Ru2Ir2Si3As in #14
functional: r²SCAN
mean atomic volume: 14.0 Å³ per atom